Simulation summary

Q: What does hybrid DFT (HSE06) give for Sn2TlBr5 [#14]?
A: The calculated smallest direct gap is 3.24 eV.

Task: estimate the hybrid DFT (HSE06) result for Lu2TeS2 [#71].
Answer: calculated smallest direct gap 2.81 eV

Q: What does hybrid DFT (HSE06) give for Tl2Ba2Pb2Mg3Ge4S16 [I-42d]?
A: The calculated smallest direct gap is 3.21 eV, the D_calc is 4.39 g/cc and the energy relative to competing phases is 17 meV per atom.

Q: What does hybrid DFT (HSE06) give for Y2ThGe4Si8O4 [R-3m]?
A: The calculated smallest direct gap is 1.75 eV.